Q: What does r²SCAN give for CrMo4V8 (C2/m, monoclinic)?
A: The shear modulus is 46 GPa and the Young's modulus is 128 GPa.

Q: What does r²SCAN give for B7OsTb3 (Cmcm, orthorhombic) (remark: 4f moments left out)?
A: The net magnetic moment is 0.00 μB per atom.

Q: What does r²SCAN give for spinel CdIn2O4 (Fd-3m)?
A: The density is 6.93 g/cm³, the energy above competing phases is -17 meV/atom and the cohesive energy is 4.14 eV/atom.
When it is measured, the density is 6.92 g/cm³ (spinel, powder).

Q: What does r2SCAN+rVV10 give for AsSb3Te3 (R-3m, rhombohedral)?
A: The volume is 30.6 Å³ per atom.